At the r²SCAN level, Gd-211 (Gd211) shows a crystal elongation from the Wulff construction of 1.08, a flatness of the Wulff polyhedron of 1.08, a fraction of the Wulff shape covered by the predominant {hkl} family of 26 %, a Wulff-averaged surface energy of 1.12 J/m², a formation energy of a 5 nm nanoparticle of -2.785 eV/atom and a degree of sphericity of the equilibrium crystal habit of 0.95.

According to r²SCAN, W3HfCs2O12 in R-3m has a total magnetic moment per atom of 0.00 Bohr magnetons per atom.

At the r2SCAN (on a learned potential's structures, which DFT didn't relax again where its forces were small, with any size correction from that potential's own relaxations) level, SrGa2O4 in P21/c shows an interstitial Cu migration barrier along the lowest-energy path of 1.691 eV.

At the the study of a defect (r2SCAN+rVV10, against HSE06's band edges) level, interstitial Cl in Sr4Bi2O in I4mm shows a defect formation energy at mid-gap under the most favorable growth conditions of 1.59 eV and an interstitial E_f at E_F = E_g/2 (elemental chemical potential) of -1.93 eV.

At the r²SCAN level, the (100) surface of KHg in P-1 shows a work function Φ of 2.14 eV.

According to RPBE, the (101) facet of Al9Nb3Ti4 in P4/mmm has a DFT (RPBE) adsorption energy for N* of -1.66 eV.

According to an optimally tuned hybrid (PBE-based), Ga2SiTe in I-42d has a tuned short-range exact-exchange mixing parameter of 23.0 % and a ⟨r²⟩ − ⟨r⟩² of the Wannier function used for tuning of 2.78 Å².

At the r²SCAN level, GaTa4Si in P4/nbm shows a total magnetic moment per atom of 0.00 Bohr magnetons per atom.

At the a learned potential, on slabs that it relaxed and DFT didn't level, Sr2MnTiO6 in Fm-3m shows a weighted surface energy ⟨γ⟩ from the Wulff construction (slabs optimised with an ML potential, not with DFT) of 1.45 J/m², a surface area share of the dominant form in the equilibrium morphology (slabs relaxed by ML potential, not DFT) of 49 %, a Wulff shape flatness (MLIP-relaxed slabs, no DFT relaxation) of 1, an elongation of the equilibrium crystal shape from slabs relaxed with a machine-learned potential rather than DFT of 1 and a Wulff shape sphericity (MLIP-relaxed slabs, no DFT relaxation) of 0.98.

According to PBE0, Sr3PrMg8(PO4)8 in P3 (remark: 4f levels left out) has a calculated minimum direct band gap of 2.51 eV.

At the HSE06 level, CrAl6Ca4O16 in I-4 shows a calculated VBM–CBM gap of 4.42 eV.

According to r2SCAN+rVV10, the (010) facet of Hg2MgTe3 in Cc has an electron affinity E_ea calculated with a semilocal XC functional of 4.76 eV and an ionisation potential from a semi-local functional of 5.43 eV.

According to r²SCAN, TlPd6Zr in P4/mmm has a density of 11.89 g/cm3, an E_compound − E_competing phases of -17 meV/atom, a cohesive energy E_c of 4.63 eV/atom and a total DOS at the Fermi energy of 0.18 per eV per atom.

According to r2SCAN+rVV10, triclinic W2La2O9 has a bulk modulus of 117 GPa.

According to r²SCAN, Mo3W2Ta4 in I4/mmm has a total magnetic moment per atom of 0.00 Bohr magnetons per atom.

According to derived from a search for surface states (r2SCAN), AlGaZnO4 in Imma (remark: may differ on a face or cut of like energy) has a fraction of the bulk semilocal band gap retained at the surface of 79 %.